Calculated properties

When the reaction SiHOC(CH3)(CHC(CH3)(O))* → acac* + SiH* on Ni/Si-terminated NiSi(010) (axes b < a < c) (acac: acetylacetonate) is calculated with rev-vdW-DF2, the d_TS(O-Si), breaking bond is 2.32 Å, the imaginary frequency of the transition state (magnitude, rigid slab) is 59 cm^-1, the q_Bader(ads) at the TS is -1.78 e and the ZPE difference between transition state and initial state is -0.02 eV.
When the reaction SiOH* → OH* + Si* on Mo/Si-terminated tetragonal MoSi2(110) is calculated with rev-vdW-DF2 (remark: the barrier may be too low, as DFT didn't follow the whole path), the d_TS(O-Si), breaking bond is 2.48 Å, the imaginary frequency of the transition state (magnitude, rigid slab) is 214 cm^-1, the q_Bader(ads) at the TS is -0.27 e and the ZPE difference between transition state and initial state is -0.04 eV.
We ran rev-vdW-DF2 on the reaction Si(CH3)3(OC(CH3)(CHC(CH3)(O)))* → acac* + Si(CH3)3* on Ru(0001) (acac: acetylacetonate) and found that its d_TS(O-Si), breaking bond is 1.85 Å, its imaginary frequency of the transition state (magnitude, rigid slab) is 124 cm^-1, its q_Bader(ads) at the TS is -0.74 e and its ZPE difference between transition state and initial state is -0.07 eV.
When the reaction SiH2OC(CH3)(CHC(CH3)(O))* → acac* + SiH2* on Si-terminated NiSi2(111) (acac: acetylacetonate) is calculated with rev-vdW-DF2, the d_TS(O-Si), breaking bond is 2.66 Å, the imaginary frequency of the transition state (magnitude, rigid slab) is 40 cm^-1, the q_Bader(ads) at the TS is -0.54 e and the ZPE difference between transition state and initial state is -0.06 eV.